DFT results

monoclinic HfO2(010) between W(110) electrodes with 5.6 more O per nm², O atom (bonded to 3 W at 2.06 to 2.23 Å and 1 Hf at 2.06 Å; 1.2 Å outside the electrode's outer plane) in a stack by LAK ΔSCF on r2SCAN geometries (remark: atoms' shifts narrowly missed their lab check; one small model of the interface; the oxide's binding energies are probably too high) -> XPS binding energy of O 1s with respect to the Fermi level, calibrated to a single experimental line 531.29 eV
Ag₂ScAl in Fm3̄m, (111) top surface, current in that plane and perpendicular to [10-1], single crystal with fully diffuse surfaces by r2SCAN + a Boltzmann size-effect model (remark: not checked against measurements; its bulk resistivity comes from a calculation that missed its lab check) -> 295 K resistivity of a 5 nm-thick film 36.0 μΩ-cm, 295 K resistivity of a 10 nm-thick film 26.4 μΩ-cm, 295 K resistivity of a 20 nm-thick film 21.5 μΩ-cm
bare TiN(100), reaction [C6H5S]* + Ru(EtCp)2 → EtCp* + [C6H5S]Ru(EtCp) (Ru(EtCp)2 = bis(ethylcyclopentadienyl)ruthenium) at a full inhibitor layer of benzenethiol (bound by PhSH → C6H5S* + ½ H2; 2.8 per nm²), less one molecule per cell,, 1.78 nm² cell, gas at 10 Pa by transition-state theory on r2SCAN+rVV10 (remark: not checked against measurements; a lower path may exist; from a constrained structure, not a true saddle; its electronic state is in doubt; with estimated vibrations) -> Arrhenius activation energy of the reaction from the adsorbed state at 250 °C 3.06 eV, log10 of the forward prefactor in s⁻¹ at 250 °C, with the adsorbed state as the initial state 13.5, log10 of the surface reaction rate constant relative to the adsorbed state, k in s⁻¹, T = 250 °C -15.9
amorphous InGaZnO4 (cooled at 270 K/ps), O atom (bonded to 4 In; 2.29 Å from the defect) at interstitial H (charge -1; as a hydroxyl; nearest metals Zn at 2.2 Å, Zn at 2.3 Å, In at 2.5 Å, In at 2.6 Å and In at 2.7 Å) by r2SCAN meta-GGA (remark: not checked against measurements; a learned potential made the glass; metals trap two of the electrons, and in HSE06 such forms are almost never as stable as charge +1; includes a lasting rearrangement of the glass; without the cell's charged background, about 0.2 eV higher per unit of positive charge; with the core hole its sign may differ) -> initial-state chemical shift of the O 1s binding energy from its mean in the defect-free film -0.15 eV, initial-state ΔBE(O 1s) vs. the same atom without the defect -0.29 eV
amorphous Al₂O₃ film surface carrying 7.2 fluorine atoms per nm², reaction Al* + 3 F* + 3 HBr(g) → Al vacancy + AlBr3(g) + 3 HF(g) at a top Al atom (originally bonded to 2 O and 2 F), 1.11 nm² cell by HSE06-D3(BJ)//r2SCAN+rVV10 (remark: r2SCAN+rVV10 missed its lab check on which materials etch; one patch of a glass that a learned potential made; the surface is metastable, as it has a lower form) -> energy of the overall reaction per atom removed 3.60 eV
reaction IrO₂F⁺(g) → IrO₂⁺(g) + F(g) by ωB97M-V//ωB97X-D3(BJ) (remark: not checked against measurements) -> dissociation energy at 0 K 3.68 eV
gaseous SeH(NCO), name: hydrido(isocyanato)selenium by PBE0-D3(BJ)//ωB97X-D3(BJ) (remark: not checked against measurements) -> vertical IP 9.20 eV, adiabatic IP 9.04 eV, adiabatic electron affinity (AEA) 1.54 eV, vertical detachment energy of the anion 3.31 eV
β-Si3N4 in P63/m, interstitial Al by r2SCAN with HSE06 band edges (remark: a lower state may be missing; the guest may have taken a host atom's site; the host's gap may be too narrow) -> E(+1/0) - E_VBM 3.07 eV, E_CBM - E(+1/0) 2.69 eV, E(0/-1) - E_VBM 4.24 eV, E_CBM - E(0/-1) 1.53 eV, E(-1/-3) - E_VBM 5.00 eV, E_CBM - E(-1/-3) 0.77 eV
C_i near the SiO₂/4H-SiC interface, polar (0001) and (000-1) faces, 2.4 Å into the 4H-SiC from interface 2, the C face, (000-1), of 4H-SiC against SiO2, bonded to 2 C at charge +2, bonded to 2 C + 2 Si at charge -2 by TASK (remark: one site in one model; the same calculation in HSE06 missed its lab check) -> spacing of the (q/q−1) and (q+1/q) charge transition levels, U_eff = ε(q/q−1) − ε(q+1/q), at q = +1 0.23 eV, spacing of the (q/q−1) and (q+1/q) charge transition levels, U_eff = ε(q/q−1) − ε(q+1/q), at q = 0 1.32 eV, spacing of the (q/q−1) and (q+1/q) charge transition levels, U_eff = ε(q/q−1) − ε(q+1/q), at q = -1 0.49 eV
a-GaZnO (Ga:Zn = 5:1), Ga atom (bonded to 5 O; 3.93 Å from the defect) at an O vacancy (charge 0; the missing O was bonded to 3 Ga; nearest metals Ga at 1.4 Å, Ga at 1.5 Å, Ga at 2.1 Å, Ga at 3.2 Å and Ga at 3.3 Å) by HSE06 on r2SCAN geometries (remark: such values missed their lab check; a learned potential made the glass) -> NQCC C_Q for Ga-71 13.6 MHz
InP in P6₃mc, shear displacement of 1/3[21̄1̄0] across the (0001) slip plane, in the shuffle set by r2SCAN meta-GGA (remark: not checked against measurements) -> γus (normal and lateral relaxation) 938 mJ/m², fraction of the full slip at which the generalized stacking fault energy peaks, also relaxed laterally 0.5
the gas-phase dissociation MoOClBr⁻ → MoClBr⁻ + O by ωB97M-V//ωB97X-D3(BJ) (remark: not checked against measurements) -> dissociation energy at 0 K 6.29 eV
the Σ53 (6-41)[11-2] symmetric tilt grain boundary in CsCl-type IrAl by PBEsol + Landauer transport (remark: the same calculation in r2SCAN missed its lab check on pure metals' clean boundaries; may not be converged) -> resistance–area product (RA) 7.25 fΩ m², average probability of electron reflection 70.3 %, G/A (Landauer) 0.09705 ×10¹⁵ S/m²
MgSiO₃ (amorphous), reaction Si-O + H2O → Si-OH + H-O of one molecule with one Si-O bond, at one 1.61 Å bond picked as typical, with the attacked Si bonded to 4 O, and the leaving O to 1 Si and 3 Mg at angles of 82°, 99° and 113° to the bond by rev-vdW-DF2 on r2SCAN+rVV10 geometries (remark: barely checked against measurements; a learned potential made the glass; other bonds change too; probably about 0.2 eV too low, to judge by coupled cluster on molecules; the search is unsure in glasses with a metal; includes the molecule's move from another atom, where it may react more easily; the attacked bond doesn't fully break) -> activation energy relative to the molecule's lowest-energy state next to the bond 1.21 eV
RuAl in Pm3̄m, in biaxial tension in (100), equal strains in the plane, free along its normal by r2SCAN meta-GGA (remark: run without spin, though a magnetic state lies lower at the highest stress) -> interatomic distance of the Ru-Ru neighbours stretched most by the load at 0% biaxial strain 2.981 Å, interatomic distance of the Ru-Ru neighbours stretched most by the load at 0.8% biaxial strain 3.005 Å, interatomic distance of the Ru-Ru neighbours stretched most by the load at 2% biaxial strain 3.041 Å, interatomic distance of the Ru-Ru neighbours stretched most by the load at 4% biaxial strain 3.100 Å, interatomic distance of the Ru-Ru neighbours stretched most by the load at 6% biaxial strain 3.160 Å, interatomic distance of the Ru-Ru neighbours stretched most by the load at 8% biaxial strain 3.219 Å
wurtzite-structure AlN with 50% of its cation sites occupied by Sc, (0001) film at -3% biaxial strain, one quasi-random Al24Sc24N48 cell by r2SCAN+rVV10 -> V per cation 23.81 Å³, lattice constant ratio (c/a) 1.554, mean u parameter 0.3929, σ∥ (mean in-plane stress, tensile positive) -5.5 GPa
polar orthorhombic (Pca21) Hf₀.₅Zr₀.₅O₂ with Mg on 6.25% of the cation sites and compensating vacancies on 3.12% of the O sites, (111) film at 0% biaxial strain, one quasi-random Hf15Zr15Mg2O62 cell by r2SCAN+rVV10 -> mean Born charge of magnesium 2.28 e, mean Born charge of hafnium 5.17 e, mean Born charge of zirconium 5.28 e, mean Born charge of oxygen -2.60 e
gas-phase dissociation GaH(NMe2)⁻ → GaH⁻ + NMe2 by ωB97M-V//ωB97X-D3(BJ) (remark: not checked against measurements) -> dissociation energy at 0 K 2.85 eV
the gas-phase reaction Si(CH3)3(NHSi(CH3)3) + SiH(NH2)3 → SiH(CH3)3 + Si(CH3)3(NHSi(NH2)3), second reactant: a molecular model of a hydride on nitride; surface modeled: silicon nitride by ωB97X-D3(BJ) -> d(Si–H) of the new bond in the first product 1.49 Å, Mayer bond order between the newly bonded Si and H atoms in the first product 0.94, Hirshfeld partial charge on the Si atom of the first product 0.36 e, r_Si–N (new bond in product 2) 1.72 Å, MBO of the newly formed Si–N bond in product 2 1.11, Hirshfeld atomic charge of silicon at the reaction centre in the second product 0.47 e
neutral Na atom interacting with a second neutral Na atom in vacuum, lowest electronic state found, spin-unrestricted by scalar-relativistic r2SCAN -> net number of unpaired spins at a separation of 2.6 Å 0.00
reaction Si(SiH₃)F⁺(g) → Si(SiH₃)⁺(g) + F(g) by ωB97M-V//ωB97X-D3(BJ) (remark: not checked against measurements) -> dissociation energy at 0 K 5.33 eV
low quartz (SiO₂), O-P pair (Oᵢ–P_{Si}), charge 0, spin 1/2, about C2 symmetry, nucleus: P with 5 O at 1.57 to 1.65 Å, part of the defect, 1.57 Å from the atom with the most spin by HSE06 hybrid DFT (remark: the isotropic part lacks core polarization) -> smallest-magnitude principal value of the ³¹P hyperfine tensor -107 MHz, intermediate-magnitude principal value of the ³¹P hyperfine tensor -108 MHz, largest-magnitude eigenvalue of A(³¹P) -112 MHz
gas-phase electron-impact dissociative ionization AgH + e⁻ → Ag⁺ + H + 2e⁻ by r2SCAN-D4//ωB97X-D3(BJ) (remark: not checked against measurements) -> thermodynamic threshold (T = 0 K) 10.12 eV
aqueous cleavage of the Si-O bond of Si(OH)2-O in the ring Si(OH)2O(SiH2O)2 (a cluster model of strained SiO2) by water (helped by H3PO4), 3 further explicit waters, etchant at 1 mol/L, associative path by ωB97M-V/SMD//B3LYP-D4 (remark: this method missed its lab check; in ωB97M-V/SMD it lies below a neighboring minimum, so is no barrier from that side) -> relative free energy of the second transition structure (H transfer) at 25 °C, with the sum of the isolated reactants set to zero 67.0 kJ/mol